Calculated properties

At the DFT (PBEsol) level, Li2SeO4 (lithium selenate) (Cmcm) (remark: doubtful) shows a mean distance from the Se site to its 4 nearest neighbours of 1.667 Å.
According to DFT (PBE), Mg3ZnSe4 (Cm) has a mean distance from the Se site to its 4 nearest neighbours of 2.569 Å.
According to DFT (PBE), CdHg5Se6 (Pm) has a mean distance from the Se site to its 4 nearest neighbours of 2.707 Å.